Simulation summary

Q: What does HSE06 hybrid DFT give for CsMg₃ZnBiAs₂ (Pmm2)?
A: The cell volume per atom is 28.5 Å³/atom.

Task: estimate the MACE-MPA-0 (machine-learned potential) result for Fe2Ni9Si (P4/mmm).
Answer: heat of formation -0.20 eV/atom

Q: What does r2SCAN meta-GGA give for CoPt₅ (Amm2)?
A: The heat of formation is -0.03 eV/atom.

Q: What does DFT (PBEsol) give for Pt₆GaGe (I4̄2m) ((001)-plane biaxial strain: -1.6%)?
A: The electronic DOS in a window of about ±0.2 eV centered on the Fermi energy is 0.573 states/eV per atom, the strain energy is 6.154 meV/atom and the ⟨σ_∥⟩ (tension positive) is -3.999 GPa.

Task: estimate the PBEsol+SOC result for W₆NiGa (Pm3̄).
Answer: electronic DOS in a window of about ±0.2 eV centered on the Fermi energy 0.616 states/eV per atom

Task: estimate the HSE03 result for HfTi₂PdNi₃P₄ (Pm).
Answer: cell volume per atom 14.1 Å³/atom

Task: estimate the HSE06 hybrid DFT result for MgLa₂PbO₆ (R3̄).
Answer: calculated band-gap energy 4.25 eV

Q: What does PET-OMat-S+D3(BJ) (machine-learned potential) give for Ba₃ZrTi₂O₉ (Pmm2) (at a pressure of 1.5 GPa)?
A: The cell volume per atom is 13.6 Å³/atom.

Q: What does HSE06 hybrid DFT give for BaLaMnRuO6 (I-4) (remark: doubtful)?
A: The calculated band-gap energy is 1.00 eV.

Task: estimate the r2SCAN meta-GGA result for TaAs₂ (C2/m) (-3% uniaxial strain parallel to [010]).
Answer: strain energy 10.99 meV/atom and uniaxial normal stress (compression negative) -6.583 GPa

Q: What does BEEF-vdW give for CuBeSe₂ (I4̄2d)?
A: The heat of formation is -0.39 eV/atom.

Q: What does HSE06+D3(BJ) give for C₆H₁₀Cl₄N₄Pt (P1̄)?
A: The calculated band-gap energy is 3.83 eV.